Computed values

formula & symmetry & measured & functional & double refraction & n \\
\hline
AcNbO4 & I41/a & - & r²SCAN, of the electrons alone, at long wavelengths & 0.040 & 2.006 \\
Ti$_3$SnO$_8$ & P2, no. 3 & - & r²SCAN, of the electrons alone, at long wavelengths & 0.170 & 2.424 \\
ZnMoTeO$_6$ & P2$_1$2$_1$2, no. 18 & - & r²SCAN, of the electrons alone, at long wavelengths & 0.282 & 2.123 \\
Bi$_2$Si$_3$O$_9$ & P6$_3$/m, no. 176 & - & HSE06, of the electrons alone, at long wavelengths & 0.052 & 1.789 \\
Zr$_3$SnO$_8$ & P$\bar{4}$3m, no. 215 & - & r²SCAN, of the electrons alone, at long wavelengths & 0.000 & 2.237 \\
Ba2LaTaO6 & C2/m & - & HSE06, of the electrons alone, at long wavelengths & 0.016 & 2.020 \\
indium tantalate & C2/c, no. 15 & - & r²SCAN, of the electrons alone, at long wavelengths & 0.159 & 2.164 \\
Rb2Ti4O9 & C2/m & - & r²SCAN, of the electrons alone, at long wavelengths & 0.271 & 2.026 \\
johachidolite CaAlB$_3$O$_7$ & - & refractive index 1.717 (johachidolite, at 589 nm, single value) & r²SCAN, of the electrons alone, at long wavelengths & 0.010 & 1.733 \\
Hf$_2$GeSiO$_8$ & I$\bar{4}$, no. 82 & - & HSE06, of the electrons alone, at long wavelengths & 0.031 & 1.995 \\
Ba4TbO(BO3)3 & Cm & - & r²SCAN, of the electrons alone, at long wavelengths & 0.053 & 1.764 \\
LaMoO4 & C2/c & - & HSE06, on the structure from r²SCAN+U, of the electrons alone, at long wavelengths & 0.124 & 2.150 \\